[a calculation of effective masses (r²SCAN on HSE06's structure, without spin-orbit coupling)] LiGaGe2N4 (space group I-4): minimum directional electron effective mass = 0.24 mₑ, heaviest principal electron mass = 0.25 mₑ, electron density-of-states effective mass = 0.24 mₑ, splitting between the lowest and next conduction bands at the conduction band minimum = 0.97 eV, minimum CB to CB+1 separation ΔE_min around the CBM = 0.91 eV, magnitude of the exchange splitting of the conduction band edge = 0.00 eV
[r2SCAN] titanium molybdenum nitride (TiMoN2) (space group P6_3/mmc, #194), (10-10) facet: surface formation energy = 1.64 J/m^2